Calculated properties

MgAu2Sn in Cmcm; r²SCAN; interband ε2 (3 eV) 6.8; interband ε2 (5 eV) 3.4
TiO2 in Pnma; r2SCAN shifted to the HSE06 gap; onset of direct absorption at 1 per μm 4.96 eV; calculated onset above band gap 0.19 eV; onset of direct absorption at 10 per μm 5.07 eV; direct absorption at 589 nm 0.00 per μm; efficiency of an ideal solar cell 0.5 μm thick by direct absorption 0.0 %